Computed values

- interstitial C at the coincidence interface of Si-terminated CoSi2(111) with Ru(0001), one solute atom per 0.86 nm², matched at 7:13 surface cells, rotated by 5.2°, Ru strained by 2% and 2%: PBEsol (remark: not checked against measurements; an idealized interface, with no sites tried inside the Ru; it's nearly two separate defects in one place; it has slipped into the other material's first layer) segregation energy from its most stable form, which pushes one Co off its site into an interstice, in bulk CoSi2 (negative if bound) (most stable site) -1.91 eV